Simulation summary

r²SCAN+rVV10 gives a free-standing (211) film of 4 cation layers cut from antipolar orthorhombic (Pbca) HfO2 (indexed on a 10.0 × 5.2 × 5.0 Å cell, bare) (remark: not checked against measurements; the k-mesh can miss a band edge) an ionization energy averaged over both surfaces of 7.07 eV, an electron affinity χ (two-surface average) of 2.72 eV and a calculated band gap (counting any surface states) of 4.34 eV.

r²SCAN+rVV10 gives a free-standing (001) film of 6 cation layers cut from monoclinic (P21/c) Hf0.5Zr0.5O2 (Hf and Zr in alternate planes, with 1 × (O replaced by NH) on each face per 27 Å² cell) (remark: the same calculation in HSE06 missed its lab check; sensitive to the arrangement of H; the k-mesh can miss a band edge) an ionisation potential from the bulk valence band maximum at the higher-vacuum-level face of 6.75 eV and a depth of the bulk valence band maximum below the lower of the two surface vacuum levels of 6.62 eV.

HSE06 on r²SCAN+rVV10 geometries gives an isolated slab with 7 metal-atom layers built from bulk antipolar Pbca ZrO2 in the (100) orientation (indices defined for lattice constants 10.1, 5.3, 5.1 Å, nothing adsorbed) (remark: this method missed its lab check; the k-mesh can miss a band edge) an ionisation potential from the bulk valence band maximum at the higher-vacuum-level face of 8.55 eV and a depth of the bulk valence band maximum below the lower of the two surface vacuum levels of 8.45 eV.